Relaxed structures from a DFT study of the aqueous cleavage of the Si-N bond of Si(OH)3-N(CH3)SiH3 (a cluster model of SiCN) by HF2⁻; 3 further explicit waters

They can include metastable forms and fragments. Learned potentials proposed many of the starting structures.

The reactants' complex (1 C, 2 F, 16 H, 1 N, 6 O and 2 Si atoms, charge -1, singlet), relaxed in B3LYP-D4 in a continuum of water:
28
pbc="F F F"
C 1.608 0.52 -2.656
N 1.344 1.008 -1.281
Si 1.396 2.733 -1.115
Si 0.866 -0.139 -0.104
O 0.742 0.546 1.376
O 1.99 -1.331 -0.051
O -0.599 -0.76 -0.561
F -1.471 -2.615 1.082
F -2.423 -1.393 2.8
O -2.503 1.247 -0.56
O 1.036 -3.483 1.327
O -1.766 1.203 2.13
H 1.771 -0.567 -2.662
H 2.515 0.988 -3.073
H 0.766 0.74 -3.336
H 1.054 3.132 0.266
H 0.445 3.378 -2.063
H 2.752 3.241 -1.462
H -0.16 0.839 1.679
H 1.732 -2.146 0.452
H -0.969 -1.487 0.005
H -1.992 -1.961 2.027
H -3.384 0.912 -0.783
H -1.895 0.48 -0.683
H 1.297 -3.466 2.26
H 0.077 -3.239 1.322
H -2.067 0.32 2.433
H -2.16 1.3 1.232

The products' complex (1 C, 2 F, 16 H, 1 N, 6 O and 2 Si atoms, charge -1, singlet), relaxed in B3LYP-D4 in a continuum of water:
28
pbc="F F F"
C -0.676 2.904 -0.388
N 0.018 1.772 -1.024
Si 0.681 1.99 -2.623
Si -0.939 -1.785 -1.065
O -1.674 -0.339 -0.996
O -1.576 -2.838 -0.005
O 0.675 -1.656 -1.005
F -1.267 -2.456 -2.499
F 1.564 -0.08 0.762
O -0.581 0.292 2.242
O -0.674 -2.464 2.479
O 2.086 -2.297 2.096
H -1.431 3.314 -1.078
H -1.2 2.567 0.519
H 0.009 3.723 -0.107
H -0.44 2.301 -3.543
H 1.34 0.724 -3.016
H 1.667 3.103 -2.708
H -1.077 0.481 -1.06
H -1.272 -2.751 0.946
H 1.067 -1.022 -0.322
H 0.232 0.21 1.676
H -1.282 0.552 1.626
H 0.675 1.325 -0.371
H 0.305 -2.567 2.406
H -0.775 -1.482 2.511
H 1.974 -1.424 1.635
H 2.569 -2.096 2.912

An intermediate (1 C, 2 F, 16 H, 1 N, 6 O and 2 Si atoms, charge -1, singlet), relaxed in B3LYP-D4 in a continuum of water:
28
pbc="F F F"
C -0.35 1.863 -0.283
N -0.546 0.389 -0.145
Si -1.603 -0.292 -1.447
Si -1.107 -0.21 1.694
O -1.258 -1.721 0.968
O 0.335 0.208 2.373
O -2.336 0.914 1.572
F -1.699 -0.798 3.186
F 2.017 -0.569 -0.943
O 2.632 0.906 1.066
O 1.191 -2.874 0.052
O 1.659 0.392 -3.339
H 0.184 2.254 0.593
H 0.238 2.086 -1.184
H -1.321 2.368 -0.355
H -1.07 -1.598 -1.874
H -1.537 0.665 -2.576
H -2.997 -0.385 -0.976
H 0.323 -2.577 0.39
H 1.12 0.498 1.849
H -2.928 0.918 2.338
H 1.563 -2.05 -0.353
H -1.668 -2.393 1.532
H 2.498 0.33 0.259
H 1.11 1.181 -3.217
H 0.386 -0.04 -0.313
H 1.798 0.038 -2.42
H 3.365 0.499 1.552
